* tetragonal ordered Ge0.25Si0.75 (#115), (110) in-plane biaxial strain of +2.4%: PBE E(ε) − E(0) 11.29 meV per atom, mean biaxial stress (tension positive) 3.440 GPa
* tetragonal ordered Sn0.5Ge0.25Si0.25 (#115), (001) in-plane biaxial strain of +1.2%: SevenNet-l3i5 (machine-learned potential) E(ε) − E(0) 1.936 meV per atom, mean biaxial stress (tension positive) 0.912 GPa
* wurtzite gallium nitride (#186), uniaxially strained by -3% along [0001]: PBEsol E(ε) − E(0) 11.25 meV per atom, uniaxial stress (tension positive) -10.37 GPa
* zincblende gallium arsenide, (001) in-plane biaxial strain of -4.5%: GFN1-xTB (tight binding) E(ε) − E(0) 28.45 meV per atom, mean biaxial stress (tension positive) -4.537 GPa